Computed values

Compound & Case & Theory & Remark & Result \\
\hline
dried a-SiO$_2$ slab with a free OH coverage of 1.4 nm⁻² and strained Si exposed at the surface & surface Si atom (bonded to 3 O, and to C of the adsorbate; 1.2 Å below the adsorbate-free surface's top heavy atom) beside reacted 3-hexyne (inserted into a surface Si-O bond), 0.69 nm⁻² coverage & r2SCAN on r2SCAN+rVV10 geometries & one small patch, and a learned potential made the glass; the surface is metastable, as it has a lower form; other products may be lower & Bader charge of Si (ground state) 3.11 e; Bader charge of Si (with the core hole, counting its charge) 2.94 e \\
bare Si(100), with buckled dimers (p(2×2)) & Si atom (in H2ISi; bonded to 2 H and I, and to Si of the surface) of reacted SiH2I2 (split into H2ISi (on Si) and I (on Si)), coverage 0.85 per nm² & r2SCAN on r2SCAN+rVV10 geometries & other products may be lower; less sure, as electrons probably drifted into a level that the hole pulls down & Bader charge of Si (with the core hole, counting its charge) 0.51 e; adsorbate's gain of Bader electrons with the core hole (which overstates the charge transfer) 0.71 \\